Simulation summary

Sc2InGaSe6 in R3 was studied in DFT (PBEsol), where its lowest optical phonon at the zone centre (negative if imaginary) equals 60.85 cm⁻¹.
Within DFT (PBEsol), Al4PSb3 in #25 is found to have a lowest optical phonon at the zone centre (negative if imaginary) of 56.60 cm⁻¹.
Within PET-OMAD-S (machine-learned potential), YAlGaN3 in P3m1 is found to have a lowest optical phonon at the zone centre (negative if imaginary) of 100.6 cm⁻¹.
Within rigid-ion Morse (force field), SnSiO4 in #3 is found to have a lowest optical phonon at the zone centre (negative if imaginary) of 48.07 cm⁻¹.
Within DFT (PBEsol), Mg2AsI in R3m (-3% uniaxial strain along [11-20]) is found to have a lowest optical phonon at the zone centre (negative if imaginary) of 34.96 cm⁻¹.
In5PAs4 in #119 was studied in PET-MAD-S 1.6 (machine-learned potential), where its lowest optical phonon at the zone centre (negative if imaginary) equals 43.15 cm⁻¹.
Within DFT (r2SCAN), delta′-niobium mononitride in #194 is found to have a lowest optical phonon at the zone centre (negative if imaginary) of 174.7 cm⁻¹.
WSiGe in #153 (+1.5% uniaxial strain along [0001], other dimensions held) was studied in MACE-MPA-0 (machine-learned potential), where its lowest optical phonon at the zone centre (negative if imaginary) equals 99.02 cm⁻¹.
Within PET-OMAD-S+D3(BJ) (machine-learned potential), InGa2AlAs4 in P-4m2 (-3.6% uniaxial strain along [100], other dimensions held) is found to have a lowest optical phonon at the zone centre (negative if imaginary) of 41.93 cm⁻¹.
Within DFT (PBEsol), NaCl-type indium(III) arsenide (+1.6% biaxial strain in the (111) plane, other dimensions held) is found to have a lowest optical phonon at the zone centre (negative if imaginary) of 107.9 cm⁻¹.
Al2NP in #166 was studied in DFT (PBE), where its lowest optical phonon at the zone centre (negative if imaginary) equals 187.5 cm⁻¹.
Co2PdFe in P21/m was studied in MACE-MPA-0 (machine-learned potential), where its lowest optical phonon at the zone centre (negative if imaginary) equals 90.02 cm⁻¹.
barium hafnium sulfide in #156 was studied in DFT (PBE), where its lowest optical phonon at the zone centre (negative if imaginary) equals 70.34 cm⁻¹.
Within MACE-MPA-0 (machine-learned potential), ScCdInO4 in #74 is found to have a lowest optical phonon at the zone centre (negative if imaginary) of 89.03 cm⁻¹.
lonsdaleite germanium (+2.4% biaxial strain in the (0001) plane) was studied in DFT (LDA), where its lowest optical phonon at the zone centre (negative if imaginary) equals 55.23 cm⁻¹.
tin(IV) nitride in #220 was studied in PET-OMAD-S+D3(BJ) (machine-learned potential), where its lowest optical phonon at the zone centre (negative if imaginary) equals 68.82 cm⁻¹.